{"formula": "HfScSn", "sg": "P4/nmm, #129", "xc": "DFT-HSE06", "bulk modulus K [GPa]": 89}
{"formula": "FeCo4Pd", "sg": "P3m1", "xc": "SevenNet-l3i5 (machine-learned potential)", "bulk modulus K [GPa]": 193}
{"formula": "CrCu2S4", "sg": "I-42m, #121", "xc": "DFT (LDA)", "bulk modulus K [GPa]": 44}
{"formula": "LaMg2Pt2", "sg": "I4/mmm, #139", "xc": "DFT-PBEsol", "bulk modulus K [GPa]": 92}
{"formula": "Ti2CuAl3", "sg": "Cmmm", "xc": "EAM (force field)", "remark": "doubtful: it relaxed to a cell whose proportions differ from the given one's by over 8%", "bulk modulus K [GPa]": 77}
{"formula": "ordered LiMg0.5Cd0.5Sb", "sg": "P-4m2, #115", "xc": "DFT-PBEsol", "bulk modulus K [GPa]": 41}
{"formula": "Cu2O2ScTe2Y", "sg": "P4mm, #99", "xc": "DFT-PBEsol", "bulk modulus K [GPa]": 87}
{"formula": "Ag5F8In", "sg": "I-4, #82", "xc": "SevenNet-0 (machine-learned potential)", "bulk modulus K [GPa]": 61}
{"formula": "InTi2", "sg": "P6_3/mmc, #194", "xc": "MACE-MPA-0 (machine-learned potential)", "bulk modulus K [GPa]": 116}
{"formula": "As3F4O4P", "sg": "P1, #1", "xc": "HSE06+D3(BJ)", "bulk modulus K [GPa]": 13}
{"formula": "Cd2Gd2Ge4NiPt", "sg": "C222, #21", "xc": "SevenNet-l3i5 (machine-learned potential)", "bulk modulus K [GPa]": 95}
{"formula": "lanthanum dititanate (La2Ti2O7)", "sg": "C2/m, #12", "xc": "DFT-r2SCAN", "bulk modulus K [GPa]": 92}